diamond cubic Si (Fd-3m), Al on Si's site next to interstitial Ni, charge 0, spin 1/2, about Cs symmetry, nucleus: Si with 4 Si at 2.34 to 2.45 Å and 1 Ni at 2.38 Å, 2.38 Å from the atom with the most spin, mean of 2 alike / HSE / integrated spin magnetization in the atom's Voronoi volume: -0.005 electrons / s contribution to the site's PAW-sphere spin magnetisation: -0.002 electrons / PAW-sphere p spin population of the atom: -0.006 electrons / integrated d spin density inside the atomic PAW sphere: 0.003 electrons
monoclinic HfO2 (P21/c), interstitial Co, charge +3, spin 1, about Ci symmetry, nucleus: Hf with 7 O at 2.01 to 2.30 Å, 4.72 Å from the atom with the most spin, mean of 2 alike / DD-PBE0 on HSE06 geometries / integrated spin magnetization in the atom's Voronoi volume: 0.002 electrons
4H-SiC, (O$_{C}$–O$_{C}$) defect complex, 4H polytype, charge +1, spin 1/2, on the hexagonal site of C and the hexagonal site of C, about C1 symmetry, nucleus: Si with 4 C at 1.87 to 1.88 Å, 3.01 Å from the atom with the most spin / PBEsol on HSE06 geometries (remark: this charge is never the stable one) / integrated spin magnetization in the atom's Voronoi volume: 0.029 electrons
beta-Si$_3$N$_4$ (P6$_3$/m, #176), v$_{Si}$ center, charge -3, spin 1/2, about Cs symmetry, nucleus: Si with 4 N at 1.65 to 1.78 Å, part of the defect, 1.65 Å from the atom with the most spin / r2SCAN on HSE06 geometries / integrated spin magnetization in the atom's Voronoi volume: 0.002 electrons